HSE run on AuAg3C4N4S4 (Pm) finished: energy of formation = 0.26 eV per atom
PET-MAD-S 1.6 (machine-learned potential) run on PbHf (Cmcm) finished: energy of formation = 0.08 eV per atom
HSE run on HfTa2V3C6 (P4/mmm) finished: energy of formation = -0.58 eV per atom
DFT-LDA run on Al4ScN5 (I-4m2) (remark: doubtful: it includes the strain energy of another functional's geometry) finished: energy of formation = -1.92 eV per atom
rev-vdW-DF2 run on Al2Sc6CN (Fm-3m) (remark: doubtful: it includes the strain energy of another functional's geometry) finished: energy of formation = -0.92 eV per atom
PET-OMAD-S (machine-learned potential) run on ScMgS2 (R-3m) finished: energy of formation = -1.67 eV per atom
PET-MAD-S 1.6 (machine-learned potential) run on Ag4SiGeS6 (Cm) finished: energy of formation = -0.38 eV per atom
TPSS run on NiPtSi4 (R-3m) finished: energy of formation = -0.32 eV per atom
r2SCAN+SOC run on TiCu5 (F-43m) (remark: doubtful: it includes the strain energy of another functional's geometry) finished: energy of formation = -0.01 eV per atom
GGA-PBEsol run on Zn3Cu2O5 (R3m) finished: energy of formation = -1.02 eV per atom
r2SCAN+rVV10 run on GaPd2Cu (Fm-3m) finished: energy of formation = -0.49 eV per atom
PET-MAD-S 1.6 (machine-learned potential) run on Al2GaIn2N5 (R3m) finished: energy of formation = -0.73 eV per atom
r2SCAN+D3(BJ) run on Zr3TiSe8 (R-3m) finished: energy of formation = -1.48 eV per atom
MACE-MPA-0 (machine-learned potential) run on Ti4TaWAl6 (C2/m) finished: energy of formation = -0.32 eV per atom
HSE run on SnRh2Cr (I4/mmm) finished: energy of formation = -0.60 eV per atom
GGA-PBEsol run on SnGe3Se8 (P-4) finished: energy of formation = -0.23 eV per atom
GGA-PBEsol run on Pd6WMg (P4/mmm) finished: energy of formation = -0.33 eV per atom
RPA@r2SCAN run on AgYAs (P-6m2) finished: energy of formation = -0.75 eV per atom
MS-B86bl run on GaTi3 (Pm-3n) finished: energy of formation = -0.33 eV per atom
RPA@PBEsol run on Al2PtFe (P4/mmm) (remark: doubtful: it includes the strain energy of another functional's geometry) finished: energy of formation = -0.68 eV per atom
GGA-PBEsol run on SnGeSTe (R3m) finished: energy of formation = -0.26 eV per atom
GGA-PBEsol run on tricalcium aluminate (I4/mmm) finished: energy of formation = -3.05 eV per atom [measured: Ca3Al2O6 (Pa-3): formation enthalpy = -3.39 eV/atom (298 K)]
GGA-PBEsol run on Sn2PdCo (P-3m1) finished: energy of formation = -0.31 eV per atom
r²SCAN run on InMg8 (I4/mmm) finished: energy of formation = -0.04 eV per atom
r²SCAN run on Zn2SrAs2 (I4/mmm) finished: energy of formation = -0.74 eV per atom
MACE-MPA-0 (machine-learned potential) run on Mg4IrCuGe2 (P-6m2) finished: energy of formation = -0.28 eV per atom
r²SCAN run on SrCaAuAl (Amm2) finished: energy of formation = -0.51 eV per atom
AM05 run on BiNbHf2 (P4/mmm) finished: energy of formation = -0.12 eV per atom
BEEF-vdW run on Ba2LaNbO6 (I4/m) finished: energy of formation = -3.14 eV per atom
GGA-PBEsol run on Sn2Sc6C (Fm-3m) finished: energy of formation = -0.69 eV per atom
PET-OMat-S+D3(BJ) (machine-learned potential) run on Hg4CdMg2Se7 (R3m) finished: energy of formation = -0.51 eV per atom
DFT-LDA run on Mn3Cd3S2Se4 (P-3m1) (remark: not the ground state; doubtful: it includes the strain energy of another functional's geometry) finished: energy of formation = -0.41 eV per atom